DFT results

Mn2 Se1 Te1 (space group #59)
functional: GGA-PBEsol
remark: not the ground state
magnetic moment: 2.15 μB per atom

Pb2Bi2S3Po2 (space group P-3m1)
functional: HSE06
electron effective mass m*: 0.09 m_0